Computed values

O at an interstitial site in amorphous Ga-Zn oxide (Ga:Zn = 1:2 at. ratio) (site with a peroxide configuration at q = 0, one O bonded to two Zn (1.92, 2.08 Å), the other to Ga (1.88 Å) and Zn (2.03 Å)) was studied in DD-PBE0 (remark: a learned potential made the glass; not checked against measurements, and a related check on crystals missed; one site in one model; includes a lasting rearrangement of the glass), where its (2-/0) charge transition level below the CBM equals 1.84 eV and its (2-/0) charge transition level above the VBM equals 1.94 eV. An O atom (bonded to 1 In and 3 Zn; 3.69 Å from the defect) at interstitial H (charge +1; as a hydroxyl; nearest metals Zn at 2.4 Å, Zn at 2.6 Å, In at 2.6 Å, In at 2.8 Å and In at 3.0 Å) in non-crystalline In-Zn oxide of metal composition In:Zn = 1:1 was studied in DFT-r2SCAN (remark: not checked against measurements; a learned potential made the glass; without the cell's charged background, about 0.2 eV higher per unit of positive charge; with the core hole its sign may differ), where its initial-state O 1s core-level binding energy shift relative to the O average in the defect-free film equals 0.70 eV and its initial-state chemical shift of the O 1s XPS binding energy from the same atom's defect-free value equals 0.28 eV. Within RPBE//rev-vdW-DF2, the Mo2N(001) slab (β phase, Mo/N termination) with Mo(NH)F adsorbed (remark: the same calculation in rev-vdW-DF2 missed its lab check) is found to have a formation energy relative to Mo(s), HF(g), NH3(g) and H2(g) of -0.65 eV. the reaction SiCH3* + H* → CH4* + Si* on Si-terminated CoSi2(111) was studied in r²SCAN+rVV10//rev-vdW-DF2 (remark: the same calculation in rev-vdW-DF2 missed its lab check), where its E_act vs. separately adsorbed reactants equals 2.56 eV. Si(CH3)(OH)* dissociation into CH3* and SiOH* on Ru(0001) was studied in optB88-vdW//rev-vdW-DF2 (remark: the same calculation in rev-vdW-DF2 missed its lab check), where its forward activation barrier from the adsorbed reactant equals 0.46 eV. Within HSE06-D3(BJ)//r²SCAN+rVV10, the reaction C5H13O2Si* + H* → C3H8 + C2H6O2Si* at a full inhibitor layer of trimethoxy(propyl)silane (bound by Si(nPr)(OMe)3 + H* → SiC5H13O2* + CH4O; 1.6 per nm²) on amorphous Ta2O5 with 4.7 OH per nm² (1.27 nm² cell) (remark: r2SCAN+rVV10 missed its lab check on layers' densities and losses; one patch of a glass that a learned potential made; the slab has a lower form) is found to have a reaction barrier of 1.94 eV and a reaction energy to the separated products of 0.62 eV. Within DFT-PBEsol, Y-doped layered hexagonal GaN (8.33% of cation sites, layers held flat) (on a wurtzite-phase (0001) template at -2% epitaxial strain, single quasirandom Ga44Y4N48 supercell) (remark: not checked against measurements) is found to have a relative energy (wurtzite film = 0) of 560.4 meV per formula unit. the aqueous cleavage of the Si-O bond of Si(OH)-O at a corner of the prism Si6O9, on the edge between its two triangles, whose other corners bear H (a cluster model of SiO2) by water (pure water, 3 explicit water molecules added, via the associative pathway) was studied in ωB97M-V/SMD//B3LYP-D4 (remark: this method missed its lab check), where its electronic complexation energy (reactant complex minus separated reactants) equals -41.1 kJ mol⁻¹, its ΔE‡_el (separated reactants → TS1, Si-O bond formation) equals -9.2 kJ mol⁻¹, its ΔEel (separated reactants → INT1 adduct) equals -19.2 kJ mol⁻¹, its electronic energy of the second transition state (2 hydrogen transfers) with respect to the isolated reactants equals 19.4 kJ mol⁻¹, its INT2 (adduct) electronic energy relative to infinitely separated reactants equals 14.7 kJ mol⁻¹ and its electronic energy of the third transition state relative to the separated reactants (Si-O breaks and 2 H transfers) equals 47.4 kJ/mol. Within r²SCAN+rVV10 on rev-vdW-DF2 geometries, single K adatom on a free-standing pristine 1H-NbS2 monolayer (remark: not checked against measurements; noisy, as this method makes the sheet falsely magnetic) is found to have a cross-layer diffusion barrier starting at the landing site of 8.14 eV. The band of the Si-O stretch of O bonded to Ga and Si (one mode per cell) at the reacting site after the step O-H* + GaMe3 → O-GaMe2* + CH4 on α-cristobalite SiO2(101) with 4.9 single silanols per nm² (1.6 nm² cell) was studied in r²SCAN+rVV10 (remark: not checked against measurements; the product may have lower forms), where its per-cell infrared absorption intensity for light polarized normal to the surface equals 190 km/mol. The reaction B-O + HCl → B-Cl + H-O of one molecule with one B-O bond in borophosphosilicate glass with three B and two P to 14 Si (modelled as Si28B6P4O75) (at one 1.35 Å bond picked for a low product, with the attacked B bonded to 3 O, and the leaving O to 1 B and 1 Si at an angle of 134° to the bond, at the transition state) was studied in r²SCAN+rVV10 (remark: the glass is a bond-switching model; the attacked bond doesn't fully break), where its imaginary frequency ωi of the unstable mode in an otherwise rigid glass equals 423 1/cm, its leaving-group distance d(B–O_lg) at the attacked B equals 1.48 angstrom, its distance between the attacked B and the Cl of the molecule equals 2.58 angstrom, its distance between the attacking molecule's chlorine and the transferring hydrogen equals 1.96 angstrom and its d(O_leaving–H_transferred) equals 1.03 angstrom. Within B2GP-PLYP-D3(BJ)//ωB97X-D3(BJ), the gas-phase dissociative ionization e⁻ + Zn(nPr) → Zn⁺ + nPr + 2 e⁻ (remark: not checked against measurements) is found to have a thermodynamic energy threshold E_thr at 0 K of 9.76 eV. the gas-phase dissociation Sc(SiMe3)Cl2⁺ (rearranged) → ScCl2⁺ + SiMe3 was studied in ωB97M-V//ωB97X-D3(BJ) (remark: not checked against measurements), where its dissociation energy at 0 K equals 2.16 eV. Within r²SCAN+rVV10 on rescaled r²SCAN geometries, O at a vacancy trap site in Ta (elemental tantalum) (space group Im-3m) (relative to the vacancy-free host, O adjacent to 5 Ta, H2O as O source and H2 as by-product) (remark: not checked against measurements) is found to have an energy of solution ΔE_sol (ZPE not included) of 0.49 eV and an energy of dissolution (r2SCAN ZPVE included) of 0.27 eV. Within DD-r²SCAN, C(Si) in β-trisilicon tetranitride (space group P63/m) (minimum-energy configuration at every charge state) (remark: not checked against measurements) is found to have a lowest principal value of the force dipole tensor at defect charge q = 0 (positive when it dilates the crystal) of -19.5 eV, an intermediate principal elastic dipole component, charge 0 (sign convention: positive = expansive) of -19.2 eV and a P1 in the 0 charge state (elastic dipole principal values ordered P1 ≥ P2 ≥ P3, positive for dilatation of the crystal) of -17.1 eV. Zn-doped anatase TiO2 with 1 Zn substituting for Ti and 1 oxygen vacancy per 12 formula units (minimum-energy configuration among those examined, at zero applied stress) was studied in r²SCAN+rVV10 (remark: this method missed its lab check; these methods wrongly put other TiO2 phases below rutile), where its E_rel (rutile reference) equals 9.3 meV per formula unit.